{"compound": "Zn3SSeTe", "space_group": "P3m1", "system": "-1.5% biaxial strain in the (0001) plane", "method": "r2SCANh", "calculated smallest valence-to-conduction band gap at the same k-point [eV]": 1.421}
{"compound": "tetragonal beta-bismuth(III) oxide", "method": "r2SCAN", "remark": "doubtful", "density [g cm⁻³]": 8.924, "experiment": "density 9.14 g/cm³ (β, tetragonal)"}
{"compound": "trigonal HfTi2N3", "space_group": "P-3m1, No. 164", "system": "biaxially strained by +0.8% in the (11-20) plane", "method": "PBEsol", "calculated E_gap [eV]": 0.00}
{"compound": "cubic GeHfO3", "space_group": "Pm-3m, No. 221", "system": "fixed GeTiO3 cell", "method": "PBEsol", "mean distance to the closest neighbouring atom [Å]": 2.078, "mean Hf-site bond distance (CN = 6) [Å]": 1.919}
{"compound": "MgCdZn2O4", "space_group": "P3m1", "system": "P3m1 order with 10% unlike pairs", "method": "PBE", "configurational energy relative to the ordered P3m1 structure containing 20% unlike pairs [meV atom⁻¹]": 0.014}
{"compound": "cubic YHg", "space_group": "Pm-3m, No. 221", "method": "PBEsol", "elastic stiffness constant C44 [GPa]": 39.15, "ν_VRH": 0.334, "isotropic aggregate VP [km/s]": 3.372, "transverse sound velocity vt of the polycrystalline aggregate [km/s]": 1.685, "Debye characteristic temperature from elastic data [K]": 193.4}
{"compound": "orthorhombic Cu2MnSn", "space_group": "Cmcm, No. 63", "system": "biaxially strained by -2.25% in the (100) plane, cell otherwise fixed", "method": "LDA", "density of electronic states g(E) within roughly 0.2 eV on either side of the Fermi level [states/eV per atom]": 0.477, "degree of spin polarisation around EF [%]": -25.39, "maximum atom-resolved spin moment [Bohr magnetons]": 3.719, "experiment": "unstrained Cu2MnSn (Heusler, Fm-3m): ordered moment 4.1 μB (for Mn)"}
{"compound": "cubic calcium titanate", "method": "TASK", "calculated E_gap [eV]": 2.80, "experiment": "CaTiO3 (Pnma): band gap 3.6 eV (approximate)"}